{"compound": "Al3As2In2P3", "space_group": "R3m", "system": "(11-20) face, 8.1 Å thick", "method": "revPBE+D3(BJ)", "remark": "doubtful: it includes the strain energy of another functional's geometry", "surface energy [J/m2]": 1.02}
{"compound": "TiSnS4 (titanium tin sulfide)", "space_group": "Imma", "system": "(110) face, 7.6 Å thick", "method": "MACE-MPA-0 (machine-learned potential)", "surface energy [J/m2]": 0.32}
{"compound": "Co-Al compound Co3Al8", "space_group": "C2/m", "system": "(100) face, 4.0 Å thick", "method": "PBE", "remark": "doubtful: it includes the strain energy of another functional's geometry", "surface energy [J/m2]": 1.60}
{"compound": "CN2NbTi2", "space_group": "Immm", "system": "(001) face, 4.6 Å thick", "method": "PBEsol", "surface energy [J/m2]": 2.78}
{"compound": "HfZrO4 (hafnium zirconate)", "space_group": "Pmmn", "system": "(100) face, 3.6 Å thick", "method": "PBE", "surface energy [J/m2]": 0.81}
{"compound": "ScGaN2 (scandium gallium nitride)", "space_group": "Pmc21", "system": "(010) face, 17.8 Å thick", "method": "PET-MAD-S 1.6 (machine-learned potential)", "surface energy [J/m2]": 1.86}
{"compound": "B11 TiAg", "space_group": "P4/nmm", "system": "(100) surface, 10.2 Å film", "method": "LDA", "remark": "doubtful: it includes the strain energy of another functional's geometry", "surface energy [J/m2]": 1.99}
{"compound": "CGeSi2", "space_group": "R3m", "system": "(11-20) face, 3.5 Å thick", "method": "PBEsol", "surface energy [J/m2]": 0.89}
{"compound": "hcp ruthenium metal", "system": "(10-10) face, 14.0 Å thick", "method": "PET-OMAD-S (machine-learned potential)", "surface energy [J/m2]": 3.19}
{"compound": "SrCu2As2", "space_group": "I4/mmm", "system": "(101) surface, 3.9 Å film", "method": "PET-MAD-S 1.6 (machine-learned potential)", "surface energy [J/m2]": 0.82}
{"compound": "AgBiOTe", "space_group": "P4/nmm", "system": "(100) surface, 4.1 Å film", "method": "PBE", "remark": "doubtful: it includes the strain energy of another functional's geometry", "surface energy [J/m2]": 0.36}
{"compound": "InGaAlP3 (indium gallium aluminum phosphide)", "space_group": "P3m1", "system": "(11-20) face, 7.9 Å thick", "method": "MS2", "remark": "doubtful: it includes the strain energy of another functional's geometry", "surface energy [J/m2]": 0.79}
{"compound": "NbVC (niobium vanadium carbide)", "space_group": "P3m1", "system": "(11-20) face, 7.6 Å thick", "method": "PBE", "surface energy [J/m2]": 3.02}
{"compound": "Fe2CoNi", "space_group": "P4/mmm", "system": "(110) surface, 5.1 Å film", "method": "PBE", "remark": "doubtful: it includes the strain energy of another functional's geometry", "surface energy [J/m2]": 2.53}
{"compound": "Cd2SeTe", "space_group": "P3m1", "system": "(11-20) face, 8.9 Å thick", "method": "r²SCAN", "surface energy [J/m2]": 0.24}
{"compound": "cubic dititanium carbide", "system": "(001) face, 6.4 Å thick", "method": "PBEsol", "surface energy [J/m2]": 2.16}